{"formula": "MoVSn2S8", "sg": "P3m1", "xc": "r2SCAN+D3(BJ)", "D(E) averaged from about 0.4 eV below to about 0.4 eV above E_F [states/eV per atom]": 0.140, "largest atomic spin magnetic moment [μ_B]": 1.162}
{"formula": "Sc6Al2PO11", "sg": "P1", "case": "two widely spaced dopants", "xc": "HSEsol", "remark": "doubtful: it includes the strain energy of another functional's geometry", "E(pair) − E(isolated defects) [eV]": 0.018}
{"formula": "Yb5Si3", "sg": "P63/mcm", "xc": "GGA-PBEsol", "single-crystal elastic constant C33 [GPa]": 81.99, "single-crystal elastic constant C44 [GPa]": 23.71, "Poisson's ratio (Voigt–Reuss–Hill average)": 0.250, "v_L (polycrystal) [km s⁻¹]": 3.366, "aggregate shear-wave velocity V_S [km s⁻¹]": 1.943, "θ_D from elastic constants [K]": 222.6}
{"formula": "Nb3WCr8", "sg": "P3m1", "case": "V substituting for Nb (next to 12 Cr, 3 Nb and 1 W), 1 in 9", "xc": "OFR2", "remark": "doubtful: it includes the strain energy of another functional's geometry", "substitutional energy [eV]": 0.26}
{"formula": "ZrPd5Ag2", "sg": "I4/mmm", "case": "neutral Ag-on-Zr antisite, 32-atom cell, from the pure elements", "xc": "SG4", "remark": "doubtful: it includes the strain energy of another functional's geometry", "E_form [eV]": 3.29}
{"formula": "PtCu3", "sg": "P63/mmc", "case": "(0001) facet, slab thickness = 4.2 Å", "xc": "r²SCAN", "average nearest-neighbor distance [Å]": 2.548, "vertical distance between the film's topmost and bottommost nuclei [Å]": 2.128, "shortest interatomic distance [Å]": 2.540}
{"formula": "ordered Sn0.25Ge0.75Te", "sg": "Pm", "case": "boron dopant on a germanium site (site 2 of 3), 1 in every 12 substituted", "xc": "r2SCAN+rVV10", "substitutional energy [eV]": 2.41}
{"formula": "mitrofanovite Pt3Te4", "sg": "R-3m", "case": "V substituting for Pt (next to 3 Pt and 3 Te), 1 in 12", "xc": "SevenNet-l3i5 (machine-learned potential)", "substitutional energy [eV]": 0.39}
{"formula": "ordered CdS0.125Se0.875", "sg": "P3m1", "case": "neutral vacant selenium site (site 1 of 7), supercell of 48 atoms", "xc": "HSE", "theoretical largest gap near E_F [eV]": 1.721, "theoretical gap between the highest occupied and lowest unoccupied levels [eV]": 1.721}
{"formula": "Ag2AlTe3", "sg": "Cc", "case": "neutral vacant tellurium site (site 3 of 3), supercell of 36 atoms", "xc": "GGA-PBEsol", "D(E) averaged from about 0.4 eV below to about 0.4 eV above E_F [states/eV per atom]": 0.423}
{"formula": "Ca7MgC16", "sg": "Fmmm", "xc": "GGA-PBEsol", "average electron effective mass [m_0]": 0.49}
{"formula": "InTaOBr4", "sg": "P1", "case": "neutral H interstitial, 28-atom cell, from the pure elements", "xc": "r2SCAN+rVV10+SOC", "E_form [eV]": 0.87}